crystal & symmetry & system & functional & result \\
\hline
SrLiSb & Pnma & - & HSE06 & calculated bandgap energy 1.20 eV \\
HgCu$_{2}$Se$_{3}$ & Cc & - & r²SCAN+rVV10 & atomic volume 22.4 A^3/atom \\
HfNi4As2 & P42/mnm & compare: elements & RPBE & V$_{RPBE}$ 13.73 A^3/atom; formation energy computed using the RPBE functional -0.439 eV/atom; RPBE max. site moment 0.00 μB \\
pyrite-type MgSe$_{2}$ & - & - & a fit to the RPA's screening (on r²SCAN's bands) & screening parameter 1.22 Å⁻¹ \\
Sn$_{3}$CuTi$_{5}$ & P6$_{3}$/mcm & - & PBEsol & enthalpy of formation -0.41 eV/atom \\
stannite InZn$_{2}$CuSe$_{4}$ & - & - & HSE06 & calculated E$_{g}$ (direct) 1.44 eV; density ρ 5.40 g/cm³; decomposition energy (negative if stable) 4 meV atom⁻¹ \\
Ru$_{16}$CuBa$_{7}$O$_{48}$ & Cm & - & HSE06 & calculated bandgap energy 0.87 eV \\
InAsSe & Pnma & - & an optimally tuned hybrid (PBE-based, with a spin-orbit correction) & min. direct gap minus E$_{g}$ (optimally tuned hybrid DFT) 0.02 eV \\